Crystal & Space group & System & Theory & d_min(He-Co) [angstrom] & Distance from He to the nearest ideal Co lattice site (vacant) [angstrom] \\
\hline
Co & P63/mmc & He trapped at a vacancy, ferromagnetic, He next to 12 Co & RPBE & 2.53 & 0.00 \\